Formula; Space group; System; Functional; Atomic volume [Å³ per atom]
rhombohedral Ti4C3N; R-3m; biaxially strained by -0.75% in the (0001) plane; PBE; 9.9